With DFT-PBEsol, we obtain for RbK2H2F [#139] an εs of 7.8.
Calculations on ordered La2Se2.5S0.5 [#6] with DFT-PBEsol (remark: doubtful) yield an εs of 17.2.
Calculations on Ag2ZnSiS4 [#31] (ε_biax = -2% in the (001) plane) with DFT-r2SCAN yield an εs of 8.4.
Calculations on Y2C3N6 [#12] (ε_biax = +2.4% in the (001) plane) with DFT-r2SCAN yield an εs of 11.2.
With DFT-PBEsol, we obtain for Mg2Sn2PAs3 [#5] (remark: doubtful) an εs of 13.8.
With DFT-PBEsol, we obtain for BaPdTe2O6 [#15] an εs of 10.4.
With SOGGA, we obtain for barium scandium tantalum oxide (Ba2ScTaO6) [#123] an εs of 62.3.
With r²SCAN+D3(BJ), we obtain for Ba3Sc2S6 [I4/mmm] an εs of 15.9.
With DFT-PBEsol, we obtain for cesium potassium sodium fluoride (Cs2KNa3F6) [#5] an εs of 8.7.
Calculations on cesium actinium fluoride (CsAcF4) [#123] (ε = +3% along [001], all other strain components zero) with DFT-PBEsol yield an εs of 8.4.
Calculations on RbNa2H3 [Immm] (on the lattice of CsNa2H3) with DFT-PBEsol yield an εs of 11.8.
Calculations on BeCd3S2Te2 [#42] with DFT-r2SCAN (remark: doubtful) yield an εs of 10.5.
With DFT (LDA), we obtain for B1 AgBr an εs of 12.9. Measurements on it find a static permittivity of 12.5 (298 K).
With r²SCAN+D3(BJ)-ATM, we obtain for KInC2O6 [R-3] an εs of 6.9.
With DFT-PBEsol, we obtain for Al3GaP2As2 [Amm2] (+1.6% uniaxial strain along [100], other dimensions held) (remark: doubtful) an εs of 11.9.
With DFT-PBEsol, we obtain for sodium bismuth fluoride (NaBiF4) [#141] (lattice parameters set to AgBiF4 values) an εs of 36.5.
Calculations on cesium potassium zirconium fluoride (CsKZrF6) [#149] with DFT-PBEsol yield an εs of 6.4.
With DFT-r2SCAN, we obtain for cesium rubidium aluminum sulfide (CsRbAl2S4) [#5] (-2% axial strain in the [010] direction) an εs of 7.5.
With DFT-PBEsol, we obtain for Ca3PbF8 [Pm-3m] an εs of 10.7.
With DFT-r2SCAN, we obtain for barium strontium cadmium fluoride (BaSrCdF6) [#44] an εs of 8.7.
With DFT-r2SCAN, we obtain for Cs4Na2Li2TeSe3 [#42] an εs of 11.8.
With DFT-PBEsol, we obtain for Li6S2Se [I4/mmm] an εs of 7.6.
With DFT-r2SCAN, we obtain for magnesium cadmium zinc selenide (Mg2CdZnSe4) [#115] (ε_biax = +1% in the (110) plane) an εs of 8.2.
With SOGGA, we obtain for magnesium zirconium fluoride (MgZrF6) [#225] an εs of 5.5.